Computed values

harmonic transition-state theory on optB88-vdW//rev-vdW-DF2 predicts that CH2CN* → CHCN* + H* on Mo(110) (remark: the same calculation in rev-vdW-DF2 missed its lab check on barriers) has a log10(k1/s⁻¹), forward step, T = 200 °C of 6.0, a log10(k1/s⁻¹), forward step, T = 300 °C of 7.2, a log10(k1/s⁻¹), forward step, T = 400 °C of 8.1 and a log10 of the backward rate constant in site⁻¹ s⁻¹ at 300 °C and unit coverages of 4.5. r²SCAN + spin-orbit coupling gives Ti2PbC MAX phase (remark: not checked against measurements) a total Fermi surface area, summed over both spins of 22.7 Å⁻², a ⟨vF⟩ of 4.91 ×10⁵ m/s and a g(EF), electronic density of states per atom at the Fermi level of 0.523 states/(eV atom).